Computed values

gallium nitride (GaN), F interstitial paired with a P dopant on a N site, charge 0, spin 1/2, about Cs symmetry, nucleus: Ga with 4 N at 1.96 to 1.98 Å, 3.18 Å from the atom with the most spin; HSE06 (remark: this charge is never the stable one; rough, as it's sensitive to the k-mesh; the isotropic part lacks core polarization); smallest-magnitude principal value of the ⁶⁹Ga hyperfine tensor -6.87 MHz; gallium-69 hyperfine parameter along the principal axis of second-strongest coupling -8.04 MHz; ⁶⁹Ga principal hyperfine coupling constant (largest in magnitude) -8.33 MHz
monoclinic Ga$_2$O$_3$, As dopant on an O site, charge +2, spin 1/2, on the O site with 3 Ga at a mean 1.91 Å, about C1 symmetry, nucleus: Ga with 3 O at 1.80 to 1.84 Å and 1 As at 2.31 Å, 2.31 Å from the atom with the most spin; HSE06 (remark: this charge is never the stable one; the isotropic part lacks core polarization); smallest-magnitude principal value of the ⁶⁹Ga hyperfine tensor -49.6 MHz; gallium-69 hyperfine parameter along the principal axis of second-strongest coupling -53.1 MHz; ⁶⁹Ga principal hyperfine coupling constant (largest in magnitude) -56.1 MHz